Calculated properties

| formula | system | functional | remark | result |
|---|---|---|---|---|
| dehydrated amorphous SiO2 with strained, exposed Si sites and 1.4 free OH/nm² | surface Si atom (bonded to 4 O, and to O of the adsorbate; 1.5 Å below the adsorbate-free surface's top heavy atom) beside intact adsorbed O3, adsorbate coverage of 0.69 per nm² | HSE06 ΔSCF on r²SCAN+rVV10 geometries | its lab check passed, but had no case like this; one small patch, and a learned potential made the glass; the surface is metastable, as it has a lower form; less sure, as electrons probably drifted into a level that the hole pulls down | BE(Si 2p3/2) relative to E_vac of the surface prior to adsorption (single-line experimental calibration) 109.70 eV; Si 2p3/2 binding energy shift relative to the substrate peak 0.84 eV |
| clean (110) surface of molybdenum | Si atom (in C8H20N2Si; bonded to H and 2 N, and to 2 Mo of the surface) of reacted SiH2(NEt2)2 (split into C8H21N2Si (on Mo) and H (on Mo)), adsorbate coverage of 0.65 per nm² | r²SCAN ΔSCF on r²SCAN+rVV10 geometries | its lab check passed, but had no case like this; other products may be lower | Si 2p3/2 binding energy (referenced to the Fermi level, calibrated to one measured line) 100.58 eV |